Within r2SCAN+rVV10, a (110)-oriented surface of CdZn2Se3 [Cmc2_1, no. 36] is found to have a surface formation energy of 0.48 J/m^2.
Tl2TeS3 [Pnma, no. 62] was studied in r2SCAN+rVV10, where its ρ_calc equals 6.43 g/cm³, its energy relative to competing phases equals -35 meV/atom and its cohesive energy equals 3.00 eV atom⁻¹.